| Formula | Space group | Case | Theory | Remark | Result |
|---|---|---|---|---|---|
| WSnF5 | C2/c | - | DFT (PBEsol) | - | ΔE_f -1.92 eV atom⁻¹ |
| Ta2Si | I4/mcm | Ni substituting for Ta, 1 in 16 | r2SCAN meta-GGA | - | cell length a 6.140 angstrom; c-axis lattice parameter 5.023 angstrom; average nearest-neighbor distance at the 15-coordinate dopant site 2.987 angstrom; relative change in volume per atom -1.421 % |
| Cs2MoOF5 | I4mm | (100) face, 12.9 Å thin film | HSEsol | - | theoretical bandgap energy 3.02 eV |
| La5YC3Se3 | Cm | - | HSE06 hybrid DFT | - | theoretical bandgap energy 0.70 eV |
| Hf4ZrAl | P-6 | - | DFT (PBEsol) | - | average DOS within approximately ±0.4 eV of the Fermi level 0.836 states/eV per atom; Hf5Al–Zr5Al mixing energy (P-62m endmembers as reference) 2.784 meV per atom |
| VNiSi | Pnma | (100) surface, 5.9 Å film | DFT (PBEsol) | - | work function 4.39 eV |
| HfW3Mo4N8 | Pm | - | DFT (PBEsol) | - | average DOS within approximately ±0.4 eV of the Fermi level 0.390 states/eV per atom |
| Sb2SeTe2 | C2/m | - | r2SCAN+D3(BJ) | - | ΔE_f -0.16 eV atom⁻¹ |
| K5AuI4 | I4/mmm | (100) face, 9.8 Å thin film | r2SCAN meta-GGA | - | VBM depth below vacuum 5.21 eV |
| In4Al2P3Sb2As | R3 | - | MS0 | doubtful: it includes the strain energy of another functional's geometry | ΔE_f -0.25 eV atom⁻¹ |
| V2CuAl | P4/mmm | neutral Al-on-Cu antisite defect, 32-atom cell, chemical potentials of the pure elements | HSE06 hybrid DFT | doubtful: it includes the strain energy of another functional's geometry | defect formation energy -0.95 eV |
| In12Ga3SiN14 | I-4 | - | r2SCAN meta-GGA | - | largest local spin magnetic moment μ_spin 0.256 Bohr magnetons |